{"formula": "ScGaN₂", "sg": "P3m1, #156", "xc": "DFT (PBE)", "CBM effective mass [m0]": 0.21}
{"formula": "La2S2Te", "sg": "I4/mmm", "xc": "DFT (PBE)", "remark": "doubtful", "CBM effective mass [m0]": 0.41}
{"formula": "LiBaP", "sg": "P-62m", "xc": "PBE+D3(BJ)", "CBM effective mass [m0]": 0.34}
{"formula": "BeGeF₄", "sg": "Pnma, #62", "xc": "LAK", "CBM effective mass [m0]": 0.98}
{"formula": "Li₂TaNbO₆", "sg": "R3, #146", "case": "-2.4% uniaxial deformation along [112̄0]", "xc": "DFT (PBEsol)", "CBM effective mass [m0]": 1.00}
{"formula": "Na₂GeO₃", "sg": "Cmc2₁, #36", "case": "P = 20 GPa", "xc": "AM05", "CBM effective mass [m0]": 0.41}
{"formula": "Ga₂Cd₃SnO₈", "sg": "Cm, #8", "xc": "DFT (r2SCAN)", "CBM effective mass [m0]": 0.19}
{"formula": "SrCaZr₂O₆", "sg": "P4/mmm, #123", "xc": "DFT (PBE)", "CBM effective mass [m0]": 0.52}